DFT results

With HISS, we obtain for C on O's site near the interface of amorphous SiO<sub>2</sub> on amorphous InGaZnO<sub>4</sub> (model 2) (d<sub>int</sub> = 1.9 Å (in a-InGaZnO<sub>4</sub>, from interface #1)) (remark: one site in one model; one charge is only metastable; the glass itself may hold the carrier; includes a wider rearrangement of the stack; an unsure charge correction; the same calculation in HSE06 missed its lab check) a transition level above valence band of amorphous InGaZnO4 (+6/+4) of 3.92 eV.